Simulation summary

gaseous CF3CHF, name: 1,2,2,2-tetrafluoroethyl radical by binary-encounter-Bethe (BEB) theory on Hartree-Fock orbitals with an ωB97M-V threshold → peak total electron-impact ionization cross section 6.91 Å²
interstitial H in amorphous In-Ga-Sn oxide (In:Ga:Sn = 4:1:1), 155-atom sample no. 1, Fermi level at the conduction band minimum, against ½H2 by HSE06 (relaxed in HSE06) (remark: a learned potential made the glass; not checked against measurements) → formation energy at the most stable site (charge +1) -1.45 eV, formation energy at the most stable site (charge -1, counting only the hydride at -1) 1.13 eV, formation energy at the most stable site (charge -1, as a hydroxyl beside two trapped electrons) -0.06 eV
Si–Si oxidation by ClO⁻(aq) in silicon modeled as the Si(SiH3)F2-SiH3 cluster, explicit solvation by 3 extra waters, 1 molar etchant, oxidation in more than one elementary step by ωB97M-V/SMD//B3LYP-D4 (remark: this method missed its lab check; rough, as its top isn't a saddle) → gas-phase electronic part of the Gibbs energy barrier at 25 °C 67.3 kJ/mol, continuum solvation part of the Gibbs energy barrier at 25 °C -17.5 kJ/mol, zero-point part of the Gibbs energy barrier at 25 °C -4.4 kJ/mol, thermal enthalpy part of the Gibbs energy barrier at 25 °C 0.7 kJ/mol, entropic (-TΔS) part of the Gibbs energy barrier at 25 °C -2.0 kJ/mol
SiCl2 adsorbed on Si/Ti-terminated Ti5Si3(0001) by rev-vdW-DF2 (remark: the program warned about an electronic state; some starts fell apart, so it may be short-lived) → zero-point energy change on adsorption 0.04 eV, net Bader charge on the adsorbate -1.00 e, work function change on adsorption (one adsorbate per 1.44 nm²) 0.20 eV, highest harmonic wavenumber of the adsorbate 392 cm-1
YAl3N4 (space group Cm), Co on Al's site, an ordered alloy, on the 2a site with 4 N neighbours at a mean 1.96 Å by hybrid DFT (HSE06) → distance from the Co atom to its nearest neighbour, N (charge +2) 1.87 Å, displacement of the Co atom from the lattice site (charge +2) 0.05 Å, distance from the Co atom to its nearest neighbour, N (charge +1) 1.90 Å, displacement of the Co atom from the lattice site (charge +1) 0.12 Å, distance from the Co atom to its nearest neighbour, N (charge 0) 1.94 Å, displacement of the Co atom from the lattice site (charge 0) 0.03 Å
aqueous cleavage of the Ge-O bond of Ge(OH)3-OSiH3 (a cluster model of SiGe's oxide) by two HF, 1 M pre-complexed etchant, +3 explicit H2O, associative route by PBE0-D3(BJ)/SMD//B3LYP-D4 (remark: this method missed its lab check) → Gibbs energy of the reactant complex relative to the separated reactants (25 °C) 24.8 kJ/mol, Gibbs energy of the first transition state relative to the separated reactants (Ge-F forms and H transfer, 25 °C) 40.6 kJ/mol, Gibbs energy of the first intermediate relative to the separated reactants (adduct, 25 °C) 21.8 kJ/mol, Gibbs energy of the second transition state relative to the separated reactants (2 H transfers, 25 °C) 25.4 kJ/mol, Gibbs energy of the second intermediate relative to the separated reactants (adduct, 25 °C) 9.2 kJ/mol, Gibbs energy of the third transition state relative to the separated reactants (Ge-F forms and H transfer, 25 °C) 54.5 kJ/mol
the reaction Ir(C2H4)2(acac)* → Ir(C2H4)(acac)* + C2H4* on Ir(211) precovered with 4.4 Al per nm², 1.82 nm² cell, acac: acetylacetonate by rev-vdW-DF2 (remark: this method missed its lab check on clean surfaces' barriers; DFT didn't follow the whole path; the clean surface's value is doubtful; it binds differently on the clean surface) → energy of the transition state less that on the clean surface, both relative to the gas 0.04 eV
gas-phase dissociative electron attachment e⁻ + ReO3(OMe) → ReO3⁻ + OCH3 by PBE0-D3(BJ)//ωB97X-D3(BJ) (remark: not checked against measurements) → thermochemical threshold energy at 0 K 0.72 eV
α-quartz silicon dioxide, Se-on-O substitution (Se_O), total spin moment of 1 μB in the -1 charge state and 0 μB in the -2 charge state, with a metastable structure in the -1 charge state by HISS (remark: one charge is never the lowest (negative U); such barriers missed their lab check, and real ones can be far lower) → classical capture barrier from the configuration-coordinate curves (electron capture at charge -1) 0.71 eV, Marcus capture barrier (electron capture at charge -1) 0.73 eV
a-TiO2 with an OH site density of 4.1 sites/nm², reaction O-H* + HfCl4 → O-HfCl3* + HCl at a full inhibitor layer of butanethiol (bound by BuSH + OH* → C4H9S* + H2O; 2.7 per nm²), 1.46 nm² surface unit cell by rev-vdW-DF2//r2SCAN+rVV10 (remark: not checked against measurements; an unconfirmed saddle; one patch of a glass that a learned potential made) → transition-state energy (relative to the separated reactants) -0.79 eV, activation barrier (from the adsorbed state) 0.88 eV, shift of the transition-state energy by the inhibitor (inhibited less uninhibited surface, each at its best site) 0.39 eV
gaseous HfCl3(acac), name: (acetylacetonato)trichlorohafnium by ωB97X-D3(BJ) → zero-point energy 3.188 eV
Pt in place of one Co atom 4.0 Å below the ferromagnetic Co(0001) surface by rev-vdW-DF2 (remark: this method missed its lab check on pure metals) → substitution energy (Pt taken from solid Pt, Co returned to ferromagnetic solid Co) -0.08 eV
AlN(10-10) slab, initially bare, with F surface coverage of 2.2 atoms per square nanometre, reaction F(g) → F(surface), surface unit cell of 0.93 nm² by HSE06//r2SCAN+rVV10 (remark: not checked against measurements) → mean reaction energy (from zero up to this coverage) -4.63 eV
gas-phase ion-pair formation e⁻ + ZnH(NHtBu) → ZnH⁻ + NHtBu⁺ (rearranged) + e⁻ by PBE0-D3(BJ)//ωB97X-D3(BJ) (remark: not checked against measurements) → thermochemical threshold energy at 0 K 7.38 eV
elemental silver (space group Fm-3m) by PBEsol + non-self-consistent spin-orbit coupling on rescaled r2SCAN geometries (remark: not checked against measurements) → bulk ballistic conductance per area at 300 K (along [1-21]) 0.885 ×10¹⁵ S/m²
osmium monosilicide (space group Pm-3m), Os-on-Si antisite (Os_Si) by PBEsol + dilute-defect thermodynamics (remark: not checked against measurements; uses lower magnetic states in which it wasn't relaxed) → effective (Arrhenius) formation energy at 300 °C (stoichiometric crystal) 3.97 eV, effective (Arrhenius) formation energy at 300 °C (0.2 at.% excess Os) 1.58 eV, effective (Arrhenius) formation energy at 300 °C (0.2 at.% excess Si) 6.35 eV
L12 Al3Zr (space group Pm-3m), r2SCAN structure by hybrid DFT (HSE06) → mean Fermi velocity 10.1 ×10⁵ m/s
the reaction CCO* → C2* + O* on Ru(10-11) by optB88-vdW//rev-vdW-DF2 (remark: the same calculation in rev-vdW-DF2 missed its lab check) → activation barrier from the adsorbed reactant 1.53 eV
monoclinic HfO2(-111) hydroxylated to 2.3 bridged and 2.3 terminal OH groups/nm², Cl atom (in Cl3Hf; bonded to Hf, and to Hf of the surface; Cl-Hf 2.50 Å, Cl-surface Hf 2.69 Å) of the adsorbed product of the step O-H* + HfCl4 → O-HfCl3* + HCl, coverage = 0.76/nm2 by HSE06 ΔSCF on r2SCAN+rVV10 geometries (remark: not checked against measurements; the product may have lower forms) → core-level Cl 2p3/2 binding-energy shift (relative to Cl bonded to Hf in gaseous HfCl4) -2.19 eV
reaction 2 MoO2Cl2(g) → Mo(s) + MoCl4(g) + 2 O2(g) by ωB97M(2) with measured sublimation enthalpies (remark: the same calculation in ωB97M-V missed its lab check) → reaction enthalpy at 298 K 9.79 eV
Na + Nb system (two neutral atoms in free space), for the lowest-energy unrestricted determinant found by scalar-relativistic r2SCAN → net number of unpaired spins (0.5 Å apart) 2, net number of unpaired spins (0.6 Å apart) 0.00, net number of unpaired spins (0.7 Å apart) 0.00, net number of unpaired spins (0.8 Å apart) 0.00, net number of unpaired spins (0.9 Å apart) 0.00, net number of unpaired spins (1 Å apart) 0.00
gallium(III) nitride (space group P6_3mc), B4 structure, tensile axis ∥ [0001], uniaxial stress state by DFT (r2SCAN) → transverse strain (perpendicular to the load and to [2-1-10], at 1% tensile strain) -0.2 %, transverse strain (perpendicular to the load and to [2-1-10], at 2.5% tensile strain) -0.4 %, transverse strain (perpendicular to the load and to [2-1-10], at 5% tensile strain) -0.8 %, transverse strain (perpendicular to the load and to [2-1-10], at 7.5% tensile strain) -1.1 %, transverse strain (perpendicular to the load and to [2-1-10], at 10% tensile strain) -1.2 %, transverse strain (perpendicular to the load and to [2-1-10], at 12.5% tensile strain) -1.3 %
aluminum (space group Fm-3m), Si_Al at the (111) CTB by RPBE on rescaled r2SCAN geometries (VASP) (remark: not checked against measurements) → segregation energy (on the site nearest the fault plane, negative if bound) -0.033 eV
bare α-Al2O3(0001), band of the Hf-Cl stretch of Cl bonded to Hf (one mode per cell) at the reacting site after the step HfCl4 → HfCl3* + Cl*, 1.4 nm² cell by rev-vdW-DF2 (remark: the product may have lower forms) → mean length of the stretching bonds 2.327 Å
short-circuited W(110)/Hf0.5Zr0.5O2(001)/W(110) capacitor with a polar Pca2_1 film, 8 cation planes thick, ordered alloy, bcc W strained to fit the film, abrupt single-domain model, polarization counted from cubic fluorite, with 1/2 O removed and 1/2 F added for each outermost cation at its top interface, polarized away from the top interface by RPBE on r2SCAN+rVV10 geometries (remark: not checked against measurements) → shift of the top interface's electron barrier from the stoichiometric interface's -0.23 eV
gas-phase reaction ZnHF → Zn + HF by ωB97M(2)//PBE0-D3(BJ) (remark: not checked against measurements) → reaction enthalpy at 298 K 67.0 kJ/mol
gaseous HfS2⁻, doublet, anion of: hafnium disulfide by ωB97X-D3(BJ) → harmonic wavenumber (mode 1 of 3 in ascending order) 110 cm-1, harmonic wavenumber (mode 2 of 3 in ascending order) 466 cm-1, harmonic wavenumber (mode 3 of 3 in ascending order) 479 cm-1
Ge_In with added H near the a-Al2O3/a-In3GaZn2O8 interface, 2.3 angstroms inside the In3GaZn2O8 (amorphous) from interface 1 by hybrid DFT (HSE06) (remark: one site in one model) → net spin moment (charge state +2) 0.00 μB
InGaZnO4 (space group P2/m), interstitial Pt, with its cations ordered, in the lowest form on its migration path by hybrid DFT (HSE06) (remark: a rival form or path lies close; not checked against measurements) → relaxation volume (charge +2, Fermi level at the valence band top) 25.3 Å³, relaxation volume (charge +2, Fermi level at the conduction band bottom) 32.7 Å³
Al0.75Sc0.25N (wurtzite), Ga content 8.33% of cation sites, (0001) film, εxx = εyy = 0%, single SQS cell (Al32Sc12Ga4N48), single ferroelectric domain by r2SCAN+rVV10 (remark: not checked against measurements) → piezoelectric constant e33 2.12 C/m², piezoelectric constant e31 -0.69 C/m², piezoelectric constant e15 -0.28 C/m², piezoelectric constant e31,f of a clamped film -1.76 C/m²
zircon-type hafnium orthosilicate, B-on-Si substitution (B_Si), charge +1, spin 1, about C2v symmetry, nucleus: Hf with 8 O at 2.07 to 2.46 Å, 2.46 Å from the atom with the most spin by PBEsol on HSE06 geometries (remark: a lower, rearranged state exists; another electronic state than HSE06's; the isotropic part lacks core polarization) → isotropic ¹⁷⁷Hf hyperfine coupling a -12.7 MHz, axial ¹⁷⁷Hf hyperfine coupling b (A∥ = a + 2b) -1.07 MHz
hydroxylated β-Ga2O3(010) surface (5.8 terminal OH nm⁻², 5.8 bridging OH nm⁻²), reaction O-H* + HfCl4 → O-HfCl3* + HCl (first ligand exchange), surface cell area 1.37 nm² by transition-state theory on r2SCAN+rVV10 (remark: this method missed its lab check on barriers; a higher saddle may lie on the way; the products lie above the transition state) → log10 of the rate constant of crossing the barrier in s⁻¹ (from the adsorbed state, 100 °C) -6.9, log10 of the rate constant of crossing the barrier in s⁻¹ (from the adsorbed state, 200 °C) -2.6, log10 of the rate constant of crossing the barrier in s⁻¹ (from the adsorbed state, 300 °C) 0.2, log10 of the rate constant of crossing the barrier in s⁻¹ (from the adsorbed state, 400 °C) 2.2